Calculated properties

compound, symmetry, method, remark, alloy formation enthalpy from the Cm parent compounds CuHgInTe3 and CuHgInS3 [meV per atom]
Cu2Hg2In2Te3S3, P1, HSEsol, doubtful: it includes the strain energy of another functional's geometry, 29.92